First-principles data

Fe₂P₂O₇ (space group C2/m)
functional: mBEEF
highest spin magnetic moment among all atomic sites: 3.704 μB

MnSe (space group P4/nmm)
functional: DFT-HSE06
highest spin magnetic moment among all atomic sites: 4.275 μB

SrCrF₅ (space group C2/c)
functional: r2SCAN+rVV10
highest spin magnetic moment among all atomic sites: 2.514 μB

K₂MnHgCl₆ (space group P-1)
functional: HISS
remark: not the ground state
highest spin magnetic moment among all atomic sites: 4.619 μB

HNiOF (space group R3m), Pd substituting for Ni, 1 in 7
functional: DSH
highest spin magnetic moment among all atomic sites: 1.831 μB

Sc₂CrSbO₈ (space group Cmmm)
functional: DFT-PBEsol
highest spin magnetic moment among all atomic sites: 0.940 μB

Ti₂GaN (space group P6₃/mmc), Fe_{Ga}, substitution level 1/8
functional: HISS
highest spin magnetic moment among all atomic sites: 3.103 μB

Ba₂CuSi₂O₇ (space group P-42₁m)
functional: EV93
highest spin magnetic moment among all atomic sites: 0.645 μB

KRhF6 (space group R-3m), (11-20) surface, 11.3 Å film
functional: DFT-r2SCAN
highest spin magnetic moment among all atomic sites: 1.280 μB

Zn2VO4 (space group Imma)
functional: r2SCAN+D3(BJ)-ATM
highest spin magnetic moment among all atomic sites: 0.874 μB

PrAlH6 (space group R-3m)
functional: DFT-r2SCAN
highest spin magnetic moment among all atomic sites: 1.829 μB

NdTe₃ (space group Cmcm)
functional: HISS
highest spin magnetic moment among all atomic sites: 3.043 μB

Mg₄MnSTe₄ (space group I-4), (100) surface, slab thickness = 9.8 Å
functional: DFT-HSE06
highest spin magnetic moment among all atomic sites: 4.497 μB

EuZn₂Sn₂ (space group P4/nmm), (100) surface, slab thickness = 4.5 Å
functional: HISS
highest spin magnetic moment among all atomic sites: 7.004 μB

AsOF (space group Cc), Ge substituting for As, 1 in 12
functional: HLE17
remark: doubtful: differences from other cells or methods may come from unequal k-meshes, smearings or other settings
highest spin magnetic moment among all atomic sites: 0.420 μB

SrRuFeO₆ (space group P312)
functional: DFT-HSE06
highest spin magnetic moment among all atomic sites: 2.725 μB

SrV₃O₈ (space group C2/m), (110) surface, slab thickness = 9.3 Å
functional: DFT (LDA)
highest spin magnetic moment among all atomic sites: 0.908 μB

NaCuF₃ (space group Pnma), (001) surface, slab thickness = 10.7 Å
functional: PBEsol+U
remark: doubtful: the run may have ended in a false, metastable or unconverged electronic or spin state
highest spin magnetic moment among all atomic sites: 0.000 μB

SrV3O7 (space group Pmmn)
functional: LDA+U
highest spin magnetic moment among all atomic sites: 1.036 μB

Ti₆Co₇ (space group R-3m), (10-11) surface, slab thickness = 12.1 Å
functional: DFT-r2SCAN
remark: doubtful: two programs disagree under PBEsol
highest spin magnetic moment among all atomic sites: 1.807 μB

TaV₄S₈ (space group C2/m)
functional: DFT-r2SCAN
highest spin magnetic moment among all atomic sites: 1.869 μB

BaCuCrS₃ (space group P2₁/m)
functional: PBE0
highest spin magnetic moment among all atomic sites: 2.997 μB

Mn₄CrO₈ (space group C2/m)
functional: HSE12s
remark: not the ground state
highest spin magnetic moment among all atomic sites: 4.423 μB

SrMnZrN₃, (110)-oriented film, approximately 9 Å thick, indexed in the ordered unit cell, with Ca on the outermost Sr sites
functional: DFT-r2SCAN
highest spin magnetic moment among all atomic sites: 2.142 μB